Simulation summary

Si, point defect W_{Si}, charge 0, spin 1, about Td symmetry, nucleus: Si with 4 Si at 2.36 Å, 4.53 Å from the atom with the most spin, mean of 12 alike | r2SCAN on HSE06 geometries (remark: the isotropic part lacks core polarization) | Fermi-contact hyperfine coupling a for silicon-29 1.20 MHz | anisotropic part b of the silicon-29 hyperfine interaction (where A∥ = a + 2b) -0.17 MHz